clinoenstatite-type magnesium metagermanate by HSE06 with spin-orbit coupling where it matters, at 300 K -> density-of-states mass of the electrons in HSE06 0.38 mₑ